HISS predicts that Rb2HOBr(010) [P21/m, no. 11] (6.6 Å thick) has a theoretical direct gap Eg,dir of 4.921 eV.

DFT (LDA) gives As_{Se} in PtTaSe2Te2 [P-3m1, no. 164] (site fraction 1/8) (remark: doubtful: it includes the strain energy of another functional's geometry) a ΔE_sub of 0.2 eV.

DFT (r2SCAN) gives Sn6Ru4Ca(001) [I-42m, no. 121] (9.8 Å thick) a surface formation energy of 1.5 J m⁻².

DFT (PBEsol) gives Cu_{Ag} (6-fold site) in disilver sulfide [Cmcm, no. 63] (site fraction 1/16) a theoretical largest gap near EF of 0.894 eV and a theoretical E_LUMO − E_HOMO of 0.894 eV. As measured, undoped Ag2S (P21/c) has a band gap of 1.1 eV (approximate value).

BLYP predicts that neutral Li_{Sn} in lithium hexafluorostannate [P42/mnm, no. 136] (supercell size: 36 atoms, reference: pure elements) (remark: doubtful: it includes the strain energy of another functional's geometry) has a formation energy E_f of 7.3 eV.

AM05 gives AgNi7B4 [Immm, no. 71] (closely spaced impurity pair) (remark: doubtful: it includes the strain energy of another functional's geometry) an E_int of the pair (< 0 for attraction) of -0.047 eV.

hybrid DFT (HSE06) gives copper(II) metavanadate(110) [P-1, no. 2] (12.8 Å thick) an electron affinity of 6.1 eV.

hybrid DFT (HSE06) gives Mg8N4HF3 [R-3m, no. 166] a formation energy of -1.5 eV per atom.

DFT (r2SCAN) gives NiCo3(100) [Pmmn, no. 59] (7.9 Å thick) (remark: doubtful: it includes the strain energy of another functional's geometry) a surface formation energy of 2.3 J m⁻².

hybrid DFT (HSE06) predicts that the (110) surface of Sn3Se4 [C2/m] (3.8 Å film) has a theoretical band-gap energy of 1.0 eV.

BLYP gives ordered Cs0.5Li0.5AgBr2 [I222, no. 23] a directionally averaged hole effective mass (harmonic mean) of 0.907 mₑ.

rMS-RPBEl gives a sheet of IrNb2S6 [C2/m, no. 12] (2-layer slab) (remark: doubtful) a work function φ of 4.8 eV.

r²SCAN+rVV10 predicts that Sn2CuPdLa(100) [P4/nmm, no. 129] (9.0 Å thick) has a surface formation energy of 1.2 J m⁻².

hybrid DFT (HSE06) predicts that Sr2GeNAs(010) [P21/m, no. 11] (7.9 Å thick) has a theoretical direct gap Eg,dir of 1.062 eV.

hybrid DFT (HSE06) gives GaRb4I5 [I4, no. 79] a theoretical band-gap energy of 4.1 eV.

WC gives Cu6NiPt [C2/m, no. 12] a theoretical band-gap energy of 0.0 eV.

HSE03 predicts that Cu2Pd5Hf [C2/m, no. 12] has a density of states N(E) averaged over approximately EF ± 0.4 eV of 0.222 states/eV per atom.

r²SCAN+SOC predicts that neutral Va_{Sc} in Zn4PdSc [F-43m, no. 216] (24-atom simulation cell) (remark: doubtful) has a density of states N(E) averaged over approximately EF ± 0.4 eV of 0.418 states/eV per atom.

rVV10 gives neutral Va_{S} (site 3 of 3) in Sn3TiS6Se2 [P-3m1, no. 164] (36-atom simulation cell) (remark: doubtful: the moment doesn't fit the electron count, so bands are partly filled on this k-mesh) a net μ_spin per cell of 1.678 μ_B and a maximum local spin moment of 0.477 μ_B.

OFR2 gives neutral Va_{Zr} in Pt2Zr2Mg [P4/mbm, no. 127] (supercell size: 30 atoms, reference: pure elements) (remark: doubtful: it includes the strain energy of another functional's geometry) a formation energy E_f of 3.6 eV.

HISS+SOC predicts that ordered Co2HfSi0.5Ge1.5 [Amm2, no. 38] (remark: doubtful: it includes the strain energy of another functional's geometry) has a mixing energy relative to Co2HfSi2 and Co2HfGe2 in the I4/mmm structure of -0.001 meV atom⁻¹.

DFT (r2SCAN) gives Pb_{Sn} (site 3 of 3) in Sn3Ge2Si7 [P3m1, no. 156] (site fraction 1/9) a theoretical largest gap near EF of 0.274 eV and a theoretical E_LUMO − E_HOMO of 0.274 eV.

hybrid DFT (HSE06) predicts that TiNb2C3(010) [C2/m, no. 12] (4.7 Å thick) has a theoretical band-gap energy of 0.0 eV.

hybrid DFT (HSE06) gives PtBaTeO6(11-20) [P312, no. 149] (10.5 Å thick) (remark: doubtful: the cells may differ in a second way, such as a distortion that only some of them made, so their differences needn't come from the stated change) an ionization energy of 6.6 eV.

WC gives a (0001) film of Pd6La2P (thickness: approx. 11 Å, indexing: ordered cell) a density of states N(E) averaged over approximately EF ± 0.2 eV of 0.413 states/eV per atom.

MACE-MPA-0 (machine-learned potential) predicts that neutral O_{i} in Ir2Sc2O7 [Fd-3m, no. 227] (supercell size: 44 atoms, reference: pure elements) has a formation energy E_f of 0.5 eV.

DFT (r2SCAN) gives ordered Ga0.8Al0.2P0.8Sb0.2(010) [Cm, no. 8] (7.9 Å thick) an ionization energy of 5.4 eV.

hybrid DFT (HSE06) predicts that tetragonal scheelite BiVO4 [I41/a] has an a-axis lattice constant of 5.110 Å and a unit-cell parameter c of 11.63 Å. In the lab, it shows a = 5.147, c = 11.722 Å (tetragonal scheelite type).

AM05 predicts that Pt2V3Ta3 [R32, no. 155] (remark: doubtful: it includes the strain energy of another functional's geometry) has a mixing energy relative to V3Pt and Ta3Pt in the Pm-3n structure of 15.02 meV atom⁻¹.

r²SCAN+D3(BJ)-ATM predicts that CdK2GeO4(100) [I-4, no. 82] (5.9 Å thick) has a surface formation energy of 0.5 J m⁻².

PET-OMat-S (machine-learned potential) gives Yb5Si3 [P63/mcm] a V/N of 23 Å³/atom.

SOGGA predicts that CuZr4C2N [R-3m, no. 166] (remark: doubtful: it includes the strain energy of another functional's geometry) has a formation energy of -1.0 eV per atom.